| Formula | Symmetry | Case | Method | Remark | Result |
|---|---|---|---|---|---|
| Pb₃CdS₄ (100) | Imm2 | 8.1 Å slab | HSE12+SOC | - | theoretical lowest direct bandgap 2.307 eV |
| YAuSi | P6̄m2 | - | r2SCAN | - | lattice constant a 4.218 Å; cell length c 4.046 Å |
| Ta3Nb2W5 | P2/m | neutral Nb vacancy, 40-atom cell, from the pure elements | r2SCAN+SOC | doubtful: it includes the strain energy of another functional's geometry | energy of formation 3.7 eV |
| MgTiIrAl (110) | F4̄3m | 4.4 Å slab | r2SCAN | - | E_vac − E_CBM 4.1 eV |
| Ca₅Ag (101) | P4/mmm | 11.0 Å slab | HISS+SOC | - | work function Φ 2.8 eV |
| HfZr₂TaSe₈ | C2/m | neutral native Zr interstitial (Zrᵢ), 24-atom cell, μi = μi(pure element) | HSE06+D3(BJ) | doubtful: it includes the strain energy of another functional's geometry | energy of formation -2.3 eV |
| Fr₂Te₃ (110) | Cmc2₁ | 6.9 Å slab | HSE06 | - | theoretical lowest direct bandgap 1.957 eV |
| Pt₃Ni₄ (112̄0) | R3̄m | 6.6 Å slab | PBEsol | - | specific surface energy 2.3 J m-2 |
| Pt2SSe3 | - | neutral S-on-Pt antisite (next to 1 S and 5 Se) in a sheet, 24-atom cell | TM | doubtful | E_vac − E_CBM 4.3 eV |
| Sb₂S₂Se | C2/m | Cl substituting for S (Cl_S) (3-fold site), 1-in-12 replacement | rVV10 | doubtful | substitution energy -0.1 eV |
| SrPb₂Te₂Se | Immm | - | PET-MAD-S 1.6 (machine-learned potential) | - | modulus of rigidity (Hill average) 22.02 GPa; Young's modulus (Voigt–Reuss–Hill average) 56.22 GPa; frequency of the highest optical mode at Γ in the computed cell 132.3 cm⁻¹; SrPb₂Te₃–SrPb₂Se₃ mixing energy (Immm endmembers as reference) 14.88 meV/atom; Voigt-Reuss-Hill Poisson ratio ν_VRH 0.277; polycrystalline P-wave velocity 3.230 km s⁻¹ |
| FrTl₂F₇ | Cmmm | neutral native F interstitial (Fᵢ), 30-atom supercell | rev-vdW-DF2 | - | total spin magnetic moment of the cell 1 Bohr magnetons; max. atomic spin moment ms 0.518 Bohr magnetons |
| Nb₄VGa₃ (101) | I4/mcm | 4.4 Å slab | PBEsol | - | work function Φ 4.0 eV |
| ordered W₀.₃₇₅Mo₀.₆₂₅ | P4mm | Fe substituting for Mo (Fe_Mo) (site 2 of 4), 1-in-20 replacement | r2SCAN+rVV10 | - | density of electronic states g(E) within roughly 0.4 eV on either side of the Fermi level 0.522 states/eV per atom; spin polarization P close to the Fermi level 2.09 %; total spin magnetic moment of the cell 3.113 Bohr magnetons; max. atomic spin moment ms 2.891 Bohr magnetons |
| Ag₂GaBSe₄ | I4̄ | Al substituting for Ga (Al_Ga), 1-in-4 replacement | HSE06 | - | theoretical maximum bandgap in the neighbourhood of the Fermi energy 2.047 eV; theoretical HOMO-LUMO gap 2.047 eV |
| CoNbGe2 | P4/nmm | (100) surface, 3.7 Å film | r2SCAN | - | specific surface energy 1.7 J m-2 |
| ordered InSe₀.₅S₀.₅ | P6₃mc | - | PBEsol+D3(BJ) | - | theoretical band gap 0.5 eV |
| NbO-type MoN | - | - | PBEsol | - | density of electronic states g(E) within roughly 0.4 eV on either side of the Fermi level 0.371 states/eV per atom |
| Ag5Cu6Al | Cm | - | r2SCAN+SOC | doubtful | density of electronic states g(E) within roughly 0.4 eV on either side of the Fermi level 0.263 states/eV per atom |
| monoclinic ZrO₂ | P2₁/c | In substituting for Zr (In_Zr), 1-in-16 replacement | PBEsol | doubtful | substitution energy 7.9 eV |
| ordered Rb₀.₂Na₀.₈I (110) | C2/m | 8.8 Å slab | HISS+SOC | - | E_vac − E_CBM 2.1 eV |
| Mg5LaAg4 | P4/mmm | neutral La vacancy, 40-atom cell, from the pure elements | MACE-MPA-0 (machine-learned potential) | - | energy of formation 1.1 eV |
| Cd2SnSe3S | Cm | - | HSE06 | - | density ρ 4.910 g/cm^3; mean distance to the closest neighbouring atom 2.506 Å; mean nearest-neighbour (NN) distance of selenium for a coordination number of 3 2.622 Å; mean nearest-neighbour (NN) distance of sulfur for a coordination number of 3 2.511 Å |
| ScNiGe (010) | Pnma | 4.0 Å slab | LDA | doubtful: it includes the strain energy of another functional's geometry | specific surface energy 2.1 J m-2 |
| ZrTa2NbN4 | P4mm | Sn substituting for Zr, 1 in 4 | r2SCAN+SOC | - | substitution energy 6.5 eV |
| TiRu₅Al₄ (110) | P4/mmm | 4.2 Å slab | r2SCAN | - | mean distance to the closest neighbouring atom 2.535 Å; separation of the film's two opposite outermost atomic planes 2.113 Å; shortest nearest-neighbor distance 2.524 Å |
| Ti₂AlC MAX phase | P6₃/mmc | Nb substituting for Ti (Nb_Ti), 1-in-16 replacement | optB86b-vdW | - | density of electronic states g(E) within roughly 0.4 eV on either side of the Fermi level 0.406 states/eV per atom |
| chalcopyrite CdGeAs₂ | - | Ag substituting for Ge (Ag_Ge), 1-in-8 replacement | r2SCAN | - | substitution energy 2.0 eV |
| CuMoO₄-III (010) | P1̄ | 4.8 Å slab | optB88-vdW | not the ground state | net spin moment 0.0 μB/atom |
| Mo₂Ru₃Ni | P6̄m2 | - | optPBE-vdW | - | density of electronic states g(E) within roughly 0.2 eV on either side of the Fermi level 1.152 states/eV per atom; max. atomic spin moment ms 0.002 Bohr magnetons |
| Ga₅AlN₃As₃ | P31m | Ge substituting for As (Ge_As) (next to 1 Al and 3 Ga), 1-in-9 replacement | LDA | - | density of electronic states g(E) within roughly 0.4 eV on either side of the Fermi level 0.157 states/eV per atom |
| Ti₃GaC | Cmcm | - | HSE06 | - | density of electronic states g(E) within roughly 0.4 eV on either side of the Fermi level 0.456 states/eV per atom |